DFT results

Crystal; Space group; Case; Functional; Interatomic distance of the most elongated Si-O neighbor pair at 22.5% applied biaxial strain [Å]
SiO2; P3_121; α-quartz structure, in biaxial tension in (10-10), equal strains in the plane, free along its normal; DFT (r2SCAN); 1.871